the reaction acac* + CH3OH* → Hacac* + CH3O* on Rh(111), Hacac: acetylacetone (enol), acac: acetylacetonate
functional: RPBE//rev-vdW-DF2
remark: a lower minimum lies just before the saddle
activation barrier from the separately adsorbed reactants: 0.47 eV